DFT results

A 2D sheet of ordered BiSbSe0.5S0.5Te2 was studied in HSE06 (remark: doubtful: it includes the strain energy of another functional's geometry), where its alloy formation energy referenced to the corresponding BiSbSeTe2 and BiSbSTe2 sheets equals -3.348 meV atom⁻¹.